Computed values

Formula, Functional, Remark, Adatom–Zn bond length (shortest) at the most stable site [angstrom], Elevation above the unadsorbed surface's outermost atom at the energetically lowest site [angstrom], QTAIM (Bader) charge at the minimum-energy site [e], Absolute Hirshfeld spin moment of the adatom at its most stable site [Bohr magnetons]
individual C atom on the (0001) surface of Zn, r2SCAN+rVV10, "the adatom is partly embedded, or the surface buckles under it", 1.88, 0.70, -1.39, 0.00